Simulation summary

[LDA] WSSe, sheet, two layers, turned 180°, S over Se: bilayer E_bind per unit area = 0.087 J/m2
[HSEsol] Bi₂SeTe₂, 2D sheet, parallel-stacked bilayer, Te on top of Te: calculated min. direct gap = 0.876 eV